Task: estimate the DD-PBE0 on HSE06 geometries result for the v_Ga defect in InGaZnO₄ (space group P2/m) (Ga and Zn ordered in rows, charge -2, spin 1/2, about Cs symmetry, nucleus: Zn with 4 O at 1.95 to 2.01 Å, 1.97 Å from the atom with the most spin, mean of 2 alike) (remark: this charge is never the stable one; a lower, rearranged state exists; the state is in doubt; the sign means little, as η is near 1).
Answer: quadrupole coupling eQVzz/h of ⁶⁷Zn 11.2 MHz

Task: estimate the DD-PBE0 on HSE06 geometries result for the Pt_Zn defect in ZnO (charge +2, spin 1, about C3v symmetry, nucleus: Zn with 4 O at 1.92 to 2.07 Å, 3.04 Å from the atom with the most spin, mean of 3 alike) (remark: the ground state is unsure).
Answer: quadrupole coupling eQVzz/h of ⁶⁷Zn 30.4 MHz and net spin on the atom (in its Voronoi cell) -0.001 electrons

Task: estimate the DD-PBE0 on HSE06 geometries result for the Zn_Si defect in quartz (SiO₂) (space group P3₂21) (charge -1, spin 1/2, about C2 symmetry, nucleus: Zn with 4 O at 1.84 to 1.86 Å, part of the defect, 1.84 Å from the atom with the most spin).
Answer: quadrupole coupling eQVzz/h of ⁶⁷Zn -24.2 MHz and net spin on the atom (in its Voronoi cell) 0.150 electrons

Q: What does r2SCAN on HSE06 geometries give for Zn on Si's site in diamond cubic Si (space group Fd-3m) (charge -1, spin 1/2, about Cs symmetry, nucleus: Zn with 4 Si at 2.35 to 2.50 Å, part of the defect, 2.5 Å from the atom with the most spin)?
A: The quadrupole coupling eQVzz/h of ⁶⁷Zn is 31.9 MHz and the net spin on the atom (in its Voronoi cell) is 0.113 electrons.

Task: estimate the r2SCAN on HSE06 geometries result for Zn on Ga's site in wurtzite GaN (space group P63mc) (charge 0, spin 1/2, about Cs symmetry, nucleus: Zn with 4 N at 1.98 to 2.15 Å, part of the defect, 2.15 Å from the atom with the most spin).
Answer: quadrupole coupling eQVzz/h of ⁶⁷Zn 31.0 MHz and net spin on the atom (in its Voronoi cell) 0.032 electrons